Computed values

VMo2 (Cmcm) was studied in SevenNet-0 (machine-learned potential) (remark: doubtful: it relaxed to a cell whose proportions differ from the given one's by over 8%), where its formation energy from the elements equals -0.06 eV per atom.
AlPTe3Se (P1) was studied in SevenNet-l3i5 (machine-learned potential), where its bulk modulus equals 14 GPa.
Within DFT (PBEsol), SrYRu2Si2 (P4mm) (on the lattice of LaYRu2Si2) is found to have an ab-plane electron-phonon resistivity at 300 K of 73.47 μΩ-cm, a ρ_c (phonon-limited, 300 K) of 53.85 μΩ-cm, a λ of 0.414 and an electron MFP at 300 K of 2.881 nm.
Within SevenNet-0 (machine-learned potential), V3TaN (Pm-3m) is found to have a bulk modulus of 315 GPa.
Within r2SCAN50, ordered Sn0.125Ge0.25Si0.625 (I-42m) is found to have a computed E_g^dir of 2.922 eV.
BaLaS2F (P4/nmm) (-0.5% biaxial strain in the (100) plane) was studied in PET-OMat-S (machine-learned potential), where its atomic volume equals 26.4 Å3/atom.
La2Ag2O5 (C2/m) (at 4 GPa) was studied in PET-OMAD-S (machine-learned potential) (remark: without LO-TO splitting), where its maximum zone-center phonon frequency (no LO-TO splitting) equals 538 cm⁻¹.
Within DFT (r2SCAN), BaPdP (P63/mmc) is found to have a ρλ figure of merit for c-axis transport of 139.3 10⁻¹⁶ Ω m².
Within DFT (PBEsol), Sc2InAlGa2N6 (Pm) (remark: doubtful) is found to have a m_h* (harmonic average over directions) of 0.687 mₑ.
Within DFT (PBEsol), Ta6IrPd (I4/mmm) is found to have a formation energy from the elements of -0.23 eV per atom.
Within AM05, Ga2CO (P-4m2) is found to have a highest zone-center phonon frequency of the computed cell of 747.8 cm⁻¹.
Within rev-vdW-DF2, Yb6LuScO2 (Fm-3m) (remark: doubtful: it includes the strain energy of another functional's geometry) is found to have a formation energy from the elements of -1.16 eV per atom.
Within r2SCAN+SOC, TiMo2SiC2 (P63/mmc) is found to have a density of states within about 0.4 eV of the Fermi energy of 0.523 states/eV per atom.
Within DFT (PBEsol), beta-Al2TiO5 (Cmcm) (+2.4% uniaxial strain along [010]) is found to have an ε_s of 15.4.
Hf2NbAl (P4/mmm) was studied in DFT (PBEsol), where its elastic stiffness c13 equals 117.5 GPa, its elastic stiffness c33 equals 146.6 GPa, its elastic stiffness c44 equals 89.18 GPa, its direction-averaged Drude plasma frequency equals 4.167 eV, its unscreened plasma energy in the basal plane equals 3.767 eV and its free-carrier plasma energy in the c direction equals 4.869 eV.
SnAs (P63/mmc) was studied in DFT-LDA, where its atomic volume equals 23.2 Å3/atom.